crystal & symmetry & theory & density of states N(E) averaged over approximately E_F ± 0.2 eV [states/eV per atom] \\
\hline
YGe3 & Cmcm & r2SCAN-L & 0.306 \\